We ran r²SCAN on interstitial N in ScPdPt6 (P4/mmm) and found that its binding energy of an extra nitrogen atom to the host lattice is -1.99 eV, its ΔV_rel(N_i) is 12.5 Å3 and its net cell magnetic moment change ΔM for one added N atom is 0.00 μB.